r2SCAN on HSE06 geometries run on alpha-gallium nitride, Cu incorporated on the Ga sublattice, charge -1, spin 1/2, about Cs symmetry, nucleus: Ga with 4 N at 1.92 to 1.97 Å, 3.14 Å from the atom with the most spin, mean of 2 alike (remark: the isotropic part lacks core polarization; in a test radical the isotropic part was over 25% off the all-electron value) finished: isotropic hyperfine parameter a(⁶⁹Ga) = -31.1 MHz, ⁶⁹Ga anisotropic hyperfine parameter b (A∥ = a + 2b) = 0.74 MHz
HSE run on monoclinic Al7InN8 [Cm], Mo incorporated on the In sublattice, chemically ordered alloy finished: minimum Mo–N interatomic distance in charge state 0 = 1.98 angstrom, magnitude of the Mo displacement from its lattice site for defect charge 0 = 0.18 angstrom, minimum Mo–N interatomic distance in charge state -1 = 2.04 angstrom, magnitude of the Mo displacement from its lattice site for defect charge -1 = 0.16 angstrom
r2SCAN+rVV10 run on one Y atom on free-standing graphene with a six-atom hole (one ring) whose 6 rim atoms are replaced by O, where it lands finished: Bader partial charge of yttrium = 1.32 e, minimum Y–O separation = 2.75 angstrom
RPBE//rev-vdW-DF2 run on H loss from C2H6* to give C2H5* and H* on the Si-terminated (210) facet of TiSi (axis convention b < c < a) finished: apparent activation barrier, referenced to the gas-phase reactant = 1.46 eV
HSE run on tetragonal (P42/nmc) HfO2 with Zr on 50% of the cation sites, stress-free, one quasi-random Hf16Zr16O64 cell (remark: not checked against measurements) finished: ⟨ε∞⟩ = 4.60
ωB97M-V/SMD//B3LYP-D4 run on second transition state in the aqueous cleavage of the Si-N bond of Si(OH)3-NHSiH3 (a cluster model of silicon nitride) by F⁻, 1 further explicit water, etchant at 1 mol/L, associative path; at this point: H transfer finished: Wiberg bond index of the Si–N bond to the leaving group = 0.47, IAO partial charge of the central Si = 1.88 e, net atomic charge of the leaving N from IAO population analysis = -1.04 e
r²SCAN run on hexagonal SnCaLi [P-6m2] finished: lattice parameter a = 4.903 angstrom, unit-cell parameter c = 10.814 angstrom
HSE run on hafnon (hafnium silicate), vacant O site, net charge +1, electron spin 1/2, roughly Cs local symmetry (remark: this charge is never the stable one) finished: net unpaired spin on all hafnium atoms combined = 0.12 electrons, net unpaired spin on all oxygen atoms combined = 0.34 electrons, net unpaired spin on all silicon atoms combined = 0.54 electrons
r²SCAN run on amorphous In-Ga-Zn oxide (In:Ga:Zn = 1:1:4), O atom (bonded to 1 Ga and 2 Zn; 2.91 Å from the defect) at an O vacancy holding two H (charge +2; as one H on metal and a hydroxyl; the missing O was bonded to 2 Ga and 1 Zn; nearest metals Ga at 1.8 Å, Zn at 1.9 Å, Ga at 2.0 Å, Ga at 3.2 Å and Ga at 3.4 Å) (remark: not checked against measurements; a learned potential made the glass; without the cell's charged background, about 0.2 eV higher per unit of positive charge; with the core hole its sign may differ) finished: O 1s binding energy shift in the initial-state approximation, relative to the O mean in the pristine film = -0.02 eV, ΔEB(O 1s, initial state) with respect to the same site in the defect-free cell = 0.32 eV
ωB97M-V//r2SCAN+rVV10 run on AlCl3 on Si0.5Ge0.5(100) whose Si–Ge dimers carry OH on Si and H on Ge, alternating sides along the row, molecular adsorption, coverage 0.82 nm⁻² (remark: not checked against measurements; one random arrangement of the alloy) finished: adsorption energy with respect to 1/2 Al2Cl6(g) = -1.28 eV
HSE run on monoclinic zirconium dioxide, Te incorporated on the O sublattice, at the O site with 4 Zr neighbors (average distance 2.21 Å), spin moment 1 μB in the +5 charge state and 0 μB in the +4 charge state, with the +5 charge state in a metastable structure (remark: it has rearranged away from the named sites; one charge is never the lowest (negative U); an unsure charge correction) finished: offset ΔQ of the potential energy curve minima for charge states +5 and +4 = 3.07 amu^½ Å, largest shift in atomic position between the relaxed +5 and +4 charge states = 0.19 angstrom
HSE run on an O vacancy near the interface of HfO2/SiO2 on Si(001), 0.1 Å into the amorphous HfO2 from interface 2, the first interface of SiO2 with HfO2, at a site bonded to 2 Hf + 1 Si (remark: one site in one model; a nearby site is lower; a lower state of another sort isn't counted; the defect moves or rebonds away from this site; not converged with the cell's size; this method missed its lab check) finished: defect effective U parameter centered on charge state 0 = 1.67 eV
HSE run on quartz (silica) [P3221], C incorporated on the Si sublattice paired with N incorporated on the O sublattice, charge 0, spin 1/2, about C1 symmetry, nucleus: O with 2 Si at 1.61 Å, 2.74 Å from the atom with the most spin finished: Np↑ − Np↓ in the atom's PAW sphere = 0.023 electrons
RPBE at r2SCAN's lattice run on diamond cubic Si [Fd-3m], Bi on Si's site next to C on Si's site, charge +1, C3v symmetry, local vibrational mode: the only one, 2-fold degenerate finished: harmonic frequency calculated in the 64-atom host supercell with one k-point = 631 cm⁻¹
DD-PBE0 run on N occupying the oxygen site in a-In2O3, on a fourfold-coordinated O site with In neighbors at 2.09, 2.14, 2.21 and 2.27 Å in the defect-free host (remark: a learned potential made the glass; not checked against measurements, and a related check on crystals missed; one site in one model) finished: reaction energy Er for occupying the vacant O site from ½N2 (charge state going from 0 to -1, electron chemical potential at the CBM, negative if downhill) = 0.98 eV, reaction energy Er for occupying the vacant O site from ½N2 (charge state going from +2 to -1, electron chemical potential at the CBM, negative if downhill) = 1.02 eV
r²SCAN run on B in an interstitial site at the commensurate NiAl(110)/3C-SiC(111) interface with Si termination on the SiC side, solute at the most stable interstitial site, one per 1.16 nm², 10:14 coincidence cell, 10.9° rotation, SiC strained by 1.4% and -0.6% (remark: not checked against measurements; an idealized interface, with no sites tried inside the SiC) finished: segregation energy referenced to an interstitial site in bulk NiAl (negative values favor segregation) = -2.93 eV
rev-vdW-DF2 run on Si2H6/Mo3Si(110) (Si-terminated) (remark: an adsorbate has partly split) finished: zero-point energy change on adsorption (ΔZPE) = 0.02 eV, net Bader charge of the adsorbate = -0.54 e, ΔWF on adsorption, 1.35 nm² per adsorbate = 0.00 eV, highest unscaled harmonic adsorbate frequency ω_max = 2114 cm⁻¹
harmonic transition-state theory on optB88-vdW//rev-vdW-DF2 run on breakup of surface-bound CH3CH2CH2CH into an adsorbed CH3CH2CH2C fragment and one hydrogen adatom on the scandium/silicon-terminated (010) face of ScSi (c the shortest axis, b the longest) (remark: the same calculation in rev-vdW-DF2 missed its lab check on barriers; the program warned about an electronic state) finished: log10 of the rate constant of the forward reaction in s⁻¹ at 200 °C = 5.1, log10 of the rate constant of the forward reaction in s⁻¹ at 300 °C = 6.4, log10 of the rate constant of the forward reaction in s⁻¹ at 400 °C = 7.4, common logarithm of the rate constant of the back reaction in s⁻¹ per site, at 300 °C and unit coverages = 3.6
B2GP-PLYP-D3(BJ)//ωB97X-D3(BJ) run on the gas-phase dissociative electron attachment e⁻ + NiHBr → NiBr + H⁻ (remark: not checked against measurements) finished: 0 K thermochemical limit for the reaction = 1.27 eV
r²SCAN run on Ga-doped monoclinic Hf0.5Zr0.5O2 (P21/c) with Ga on 6.25% of cation sites and charge-compensating vacancies on 1.56% of O sites, in-plane cell vectors of the polar phase's (001) plane scaled by -3% biaxial strain, own orientation of lowest energy, one special quasi-random Hf15Zr15Ga2O63 cell (remark: not checked against measurements) finished: min(apc, bpc, cpc) = 4.887 angstrom, intermediate-length cell edge in the pseudocubic setting = 5.106 angstrom, maximum pseudocubic lattice parameter = 5.421 angstrom
PBE0-D3(BJ) run on gas-phase reaction PCl2 → PCl + Cl finished: initial-state P-Cl bond length for the ligand that is lost = 2.034 angstrom, sum of Wiberg-Mayer bond orders to the leaving ligand = 1.05, relaxed bond stiffness (inverse compliance) of the bond being cleaved = 269 N/m, Σq_Bader over the atoms of the leaving ligand, reactant state = -0.56 e, bond snapping energy (electronic, unrelaxed fragments) = 334 kJ/mol
harmonic transition-state theory on rev-vdW-DF2 run on H transfer from adsorbed CHNH2 to the Ni/Si-terminated NiSi(010) surface (unit cell with b < a < c) to give CNH2* and H* (remark: this method missed its lab check on barriers) finished: log10 of the rate constant of the forward reaction in s⁻¹ at 200 °C = 3.0, log10 of the rate constant of the forward reaction in s⁻¹ at 300 °C = 5.0, log10 of the rate constant of the forward reaction in s⁻¹ at 400 °C = 6.4, common logarithm of the rate constant of the back reaction in s⁻¹ per site, at 300 °C and unit coverages = 6.2
LAK on r2SCAN geometries run on amorphous In-Ga-O with In:Ga = 2:1, O atom (bonded to 2 In and 1 Ga; 3.61 Å from the defect) at an O vacancy holding one H (charge +1; as H on metal; the missing O was bonded to 1 In and 2 Ga; nearest metals Ga at 2.1 Å, Ga at 2.5 Å, In at 3.1 Å, Ga at 3.2 Å and Ga at 3.6 Å) (remark: such values missed their lab check; a learned potential made the glass) finished: ¹⁷O quadrupole coupling C_Q (eQV_zz/h) = 5.55 MHz
HISS + one-dimensional multiphonon theory with HSE06 coupling run on β-silicon nitride, C interstitial defect, total spin moment of 1 μB in the +3 charge state and 0 μB in the +2 charge state, with a metastable structure in the +2 charge state (remark: the repulsion is overstated; such values missed their lab check badly, and real capture can be far faster) finished: σp (direct multiphonon, 300 K, q = +2) = 3.2e-24 cm²
r²SCAN run on alpha-Al2O3 [R-3c], F on O's site, charge +1, atom: Al with 5 O at 1.83 to 1.95 Å and 1 F at 1.94 Å, 1.9 Å from the defect finished: Al Bader charge q (ground state) = 2.51 e, Δq_Bader(Al) relative to the pristine bulk = 0.00 e
r2SCAN+rVV10//rev-vdW-DF2 run on the reaction SiF3CH3* → SiF2CH3* + F* on Si-terminated C49-TiSi2(021) (axes a < c < b) (remark: not checked against measurements) finished: energy change of the surface reaction, each species adsorbed on its own = -0.37 eV
transition-state theory on optB88-vdW//r2SCAN+rVV10 run on clean W(110), reaction [C5H4N]* + Hf(OtBu)4 → OtBu* + [C5H4N]Hf(OtBu)3* (Hf(OtBu)4 = tetrakis(tert-butoxo)hafnium) at a full inhibitor layer of pyridine (bound by pyridine → C5H4N* + ½ H2; 4.7 per nm²), less one molecule per cell,, 1.48 nm² slab cell, gas phase at 10 Pa (remark: not checked against measurements; from a constrained structure, not a true saddle; the final products' energy is unknown; with estimated vibrations) finished: log10 of the site-normalised net rate (s⁻¹) at 150 °C, parallel reactions not considered = -39.8, log10 of the site-normalised net rate (s⁻¹) at 250 °C, parallel reactions not considered = -33.6, log10 of the site-normalised net rate (s⁻¹) at 350 °C, parallel reactions not considered = -29.3
B2GP-PLYP-D3(BJ)//ωB97X-D3(BJ) run on dissociation of an isolated ScI2 molecule into ScI and I⁻ upon capture of a free electron (remark: not checked against measurements; a ground state's spin is unsure) finished: 0 K thermochemical limit for the reaction = 0.81 eV
r2SCAN-D4/SMD//B3LYP-D4 with 12 explicit outer waters run on the aqueous half-reaction [Co(OH)4(H2O)2]⁻ + e⁻ ⇌ [Co(OH)4]²⁻ + 2 H2O (remark: the method's mean absolute error on like measurements is 0.30 V) finished: standard redox potential (vs. SHE) = 0.02 V
CCSD(T)//ωB97X-D3(BJ) run on dissociation of an isolated CClBr2I molecule into CBr2I and Cl⁻ upon capture of a free electron (remark: not checked against measurements) finished: 0 K thermochemical limit for the reaction = -0.67 eV
r²SCAN run on 80° (-8 5 3 1)/(1 3 -4 -11) asymmetric GB in hcp Ru finished: distance from the center of the largest interstitial hole to the nearest nucleus = 2.05 angstrom
ωB97X-D3(BJ) run on gaseous MoOCl(NEtMe), name: chloro(ethylmethylamido)oxomolybdenum (remark: a ground state's spin is unsure) finished: Mo-O internuclear distance = 1.659 angstrom, Mo-Cl internuclear distance = 2.303 angstrom, Mo-N internuclear distance = 1.928 angstrom, angle between the Mo–Cl and Mo–N bonds = 114 °, angle between the Mo–Cl and Mo–O bonds = 119 °, angle between the Mo–N and Mo–O bonds = 124 °